{"compound": "zinc telluride (ZnTe)", "space_group": "#186", "method": "CHGNet 0.3.0+D3(BJ) (machine-learned potential)", "frequency of the lowest Γ-point optical mode (negative values denote imaginary frequencies) [cm⁻¹]": 14.76}
{"compound": "TaMo5", "space_group": "Cmmm", "system": "+2% biaxial strain in the (001) plane", "method": "PET-OMAD-S (machine-learned potential)", "frequency of the lowest Γ-point optical mode (negative values denote imaginary frequencies) [cm⁻¹]": 148.8}
{"compound": "Bi3S3O2", "space_group": "I4/mmm", "system": "+2.4% biaxial strain in the (001) plane", "method": "r2SCAN+D3(BJ)", "frequency of the lowest Γ-point optical mode (negative values denote imaginary frequencies) [cm⁻¹]": -65.25}
{"compound": "NbW2S4", "space_group": "#12", "method": "r²SCAN", "frequency of the lowest Γ-point optical mode (negative values denote imaginary frequencies) [cm⁻¹]": 136.3}
{"compound": "D022 TaPd3", "space_group": "#139", "system": "+3% (001) biaxial strain, out-of-plane dimension fixed", "method": "HSE", "frequency of the lowest Γ-point optical mode (negative values denote imaginary frequencies) [cm⁻¹]": 89.83}
{"compound": "MgZr3", "space_group": "#139", "method": "GGA-PBEsol", "frequency of the lowest Γ-point optical mode (negative values denote imaginary frequencies) [cm⁻¹]": 109.7, "phonon-limited in-plane resistivity ρ_ab at room temperature [micro-ohm cm]": 49.07, "e-ph resistivity at room temperature (I ∥ c) [micro-ohm cm]": 55.88, "λ": 0.272, "electron mean free path at room temperature [nm]": 5.071}
{"compound": "LaSeO", "space_group": "#139", "method": "r²SCAN", "frequency of the lowest Γ-point optical mode (negative values denote imaginary frequencies) [cm⁻¹]": 62.44, "average κ_L at room temperature [W/m·K]": 8.358, "phonon thermal conductivity κ_ph in the plane normal to c at room temperature [W/m·K]": 10.62, "κ_ph ∥ c at room temperature [W/m·K]": 3.842, "direction-averaged lattice contribution to the thermal conductivity at room temperature with every element isotopically pure [W/m·K]": 8.530}
{"compound": "LiBaN", "space_group": "#131", "method": "PET-OMat-S (machine-learned potential)", "frequency of the lowest Γ-point optical mode (negative values denote imaginary frequencies) [cm⁻¹]": 84.62}